Calculated properties

Q: What does B3LYP-D4/C-PCM give for the second intermediate in the aqueous cleavage of the Si-C bond of SiF3-C(SiH3)3 (a cluster model of SiC or SiCO) by F⁻ (3 further explicit waters, etchant at 1 mol/L, associative path; at this point: adduct)?
A: The internuclear distance of the scissile Si–C bond to the leaving group is 1.951 angstrom, the d(Si–O) of the new bond is 1.997 angstrom and the bond angle between the newly attached and departing groups is 179 °.